CrKSe₂ (#166); r2SCAN shifted to the HSE06 gap; static refractive index n(0) 2.65; high-frequency dielectric constant 7.02; index of refraction n for 589 nm light 3.22; static electronic birefringence 0.307; refractive-index anisotropy at 589 nm 0.620; E_onset (direct absorption, α = 1/μm) 2.18 eV
Ti₄Sc₂Si₃N₃ (#15); DFT (r2SCAN); interband part of Im ε(ω) at a photon energy of 0.5 eV 78; interband part of Im ε(ω) at a photon energy of 0.75 eV 49; interband part of Im ε(ω) at a photon energy of 1 eV 37; interband part of Im ε(ω) at a photon energy of 1.25 eV 29; interband part of Im ε(ω) at a photon energy of 1.5 eV 23; interband part of Im ε(ω) at a photon energy of 2 eV 17
SnIn₄Co₂Zr₄ (#10); DFT (r2SCAN); electronic DOS at the Fermi energy 0.28 per eV per atom
3R-InSe; r2SCAN+rVV10; mean In Bader volume 24.6 Å^3; mean Se Bader volume 34.3 Å^3
ScLa₃Se₆ (#36); r2SCAN+rVV10; formation energy from the elements -2.2 eV atom⁻¹
GaAuZr₆ (#200); DFT (r2SCAN); number of electrons in occupied 4p states per Ga atom 2.5; occupied Ga 4p band centre relative to E_F -2.17 eV
RhCo₅O₈ (#166); r2SCAN+U; splitting between the top valence band and the next same-spin band 0.00 eV
Nb6MoSn (Pm-3); DFT (r2SCAN); average volume per atom 18 Å³/atom
Au8Ga2Sn (C2/m); DFT (r2SCAN); number of electrons in occupied 5s states per Sn atom 1.7; occupied Sn 5s band centre relative to E_F -7.36 eV; number of electrons in occupied 5p states per Sn atom 2.7; occupied Sn 5p band centre relative to E_F -3.86 eV
TcLa₂O₅ (#87); DFT (r2SCAN); mean La Bader volume 18.2 Å^3; mean Tc Bader volume 12.3 Å^3; mean O Bader volume 14.1 Å^3
BaNa₂Cs₂F₇ (#12); DFT (r2SCAN); magnetization M 0.1 μ_B/atom
Cs₂TeBr₂F₄ (#139); hybrid DFT (HSE06); calculated bandgap energy 3.2 eV
BiGa₂Sb (#115); r2SCAN+rVV10; elastic constant C11 95.4 GPa; elastic constant C12 18.4 GPa; elastic constant C13 36.2 GPa; elastic constant C33 77.9 GPa; elastic constant C44 37.8 GPa; elastic constant C66 20.4 GPa
CrCePb₂O₆ (#14); r2SCAN+U; cerium site moment 0.03 μB; chromium site moment 1.72 μB
Ir₂TiHfY (#119); DFT (r2SCAN); shear modulus 33.3 GPa; E 93.0 GPa; Poisson coefficient 0.40; ρ_calc 11.4 g/cm³; B 151 GPa; universal anisotropy 0.80
Au4Bi (Imma); DFT (r2SCAN); PDOS(E_F) of gold 5d orbitals per eV per atom of Au 0.069; PDOS(E_F) of bismuth 6s orbitals per eV per atom of Bi 0.030; PDOS(E_F) of bismuth 6p orbitals per eV per atom of Bi 0.45
FeMg₂AsO₆ (#146); r2SCAN+U; electron band mass 4.30 m0
Ga₂Rh₃Mg₃B (#189); DFT (r2SCAN); ρλ product along the least favorable axis 34.4 ×10⁻¹⁶ Ω m²
YbB2C (P42/mbc); DFT (r2SCAN); elastic constant C11 457 GPa; elastic constant C12 109 GPa; elastic constant C13 43.6 GPa; elastic constant C33 254 GPa; elastic constant C44 110 GPa; elastic constant C66 167 GPa
IrPd3Ga4 (R3); DFT (r2SCAN); position of the reflectivity dip 600 nm; R at the reflectance dip 46 %
ZrRb₂Br₄Cl₂ (#139); r2SCAN+rVV10 shifted to the HSE06 gap; E_onset (direct absorption, α = 1/μm) 4.06 eV; calculated absorption onset energy minus bandgap 0.29 eV; E_onset (direct absorption, α = 10/μm) 4.19 eV; α_direct at λ = 589 nm 0.00 per μm; ideal solar cell efficiency η (thickness L = 0.5 μm, direct absorption) 0.1 %
Cr₄AuS₈ (#216); DFT (r2SCAN); electronic DOS at the Fermi energy 0.45 per eV per atom
DyMn12 (I-4m2); DFT (r2SCAN); CIELAB lightness L* 74; color coordinate a* 2; color parameter b* 0.00; C*_ab 2
Ag₃KCs₂As₂ (#166); r2SCAN+rVV10; average Bader charge of Cs 0.69 e; average Bader charge of K 0.82 e; average Bader charge of Ag -0.13 e; average Bader charge of As -0.90 e